Calculated properties

* amorphous SiO2 with 4.1×10¹⁴ OH/cm², bis(ethylcyclopentadienyl)ruthenium adsorbed on a full inhibitor layer of (dimethylamino)dimethyl(3,3,3-trifluoropropyl)silane (bound by SiMe2(C2H4CF3)(NMe2) + H* → SiC5H10F3* + C2H7N; 2.1 per nm²), slab cell with a surface area of 1.45 nm²: transition-state theory on ωB97M-V//r²SCAN+rVV10 (remark: not checked against measurements; one patch of a glass that a learned potential made; the slab has a lower form; with estimated vibrations) E_a(molecular desorption, 250 °C) in the Arrhenius rate law 0.82 eV, log10 of the molecular desorption rate constant in s⁻¹ at 150 °C 8.4, log10 of the molecular desorption rate constant in s⁻¹ at 250 °C 10.3, log10 of the molecular desorption rate constant in s⁻¹ at 350 °C 11.6
* amorphous HfO2 at 6.7 OH per nm² with surface O-MoOF3* formed via O-H* + MoOF4 → O-MoOF3* + HF, reaction MoOF3* + H2 → MoHF3(OH)*, slab cell with a surface area of 1.19 nm²: optB88-vdW//r²SCAN+rVV10 (remark: not checked against measurements; one patch of a glass that a learned potential made; the precursor's own reaction is doubtful) energy barrier with respect to the adsorbed state 2.00 eV, apparent barrier (transition state vs. separated reactants) 1.90 eV, reaction energy to the adsorbed products, relative to the separated reactants 0.76 eV
* clean (100) surface of TiN, diethylzinc adsorbed on a full inhibitor layer of aniline (bound by aniline → C6H6N* + ½ H2; 4.5 per nm²), less one molecule per cell,, slab cell with a surface area of 1.78 nm²: optB88-vdW//r²SCAN+rVV10 (remark: not checked against measurements; its electronic state is in doubt) adsorption energy for molecular (undissociated) adsorption, negative if favorable -0.96 eV
* pristine Cu(111), reaction [C5H7O2]* + HfCp(OMe)3 → OMe* + [C5H7O2]Hf(C5H5)(OMe)2* (HfCp(OMe)3 = (cyclopentadienyl)trimethoxohafnium) at a full inhibitor layer of acetylacetone (enol) (bound by Hacac → C5H7O2* + ½ H2; 2.7 per nm²), 1.48 nm² slab cell, gas phase at 10 Pa: transition-state theory on rev-vdW-DF2//r²SCAN+rVV10 (remark: not checked against measurements; a higher saddle may lie on the way; an unconfirmed saddle; with estimated vibrations) Arrhenius E_a of the reaction from the adsorbed state at 250 °C 0.89 eV, log10 of the forward rate constant from the adsorbed state (s⁻¹) at 250 °C 1.9, log10 of the forward rate per site in s⁻¹ at 250 °C, ignoring the reverse reaction -9.0
* bare Ru(0001), reaction RuCpEt(CO)2 → Ru(C5H5)Et(CO)* + CO* (RuCpEt(CO)2 = dicarbonyl(cyclopentadienyl)(ethyl)ruthenium) at a full inhibitor layer of butanethiol (bound by BuSH → C4H9S* + ½ H2; 5.7 per nm²), less one molecule per cell,, 1.57 nm² cell, gas at 10 Pa: transition-state theory on optB88-vdW//r²SCAN+rVV10 (remark: not checked against measurements; from a constrained structure, not a true saddle; the inhibitors move aside, over an unknown barrier; the top may be a constrained point on the way into the layer; with estimated vibrations) log10 of the site-normalized net reaction rate in s⁻¹ at 150 °C, with competing channels neglected -11.4
* pristine W(110), reaction LaCp3 → C15H14La* + H* (by C-H scission; LaCp3 = tris(cyclopentadienyl)lanthanum) at a full inhibitor layer of aniline (bound by aniline → C6H6N* + ½ H2; 2.7 per nm²), slab cell with a surface area of 1.48 nm²: r²SCAN+rVV10 (remark: not checked against measurements; an unconfirmed saddle; the inhibitors move aside, over an unknown barrier) apparent barrier (transition state vs. separated reactants) 0.08 eV, energy barrier with respect to the adsorbed state 1.32 eV, shift of the transition-state energy by the inhibitor, inhibited less uninhibited surface, each at its best site 3.57 eV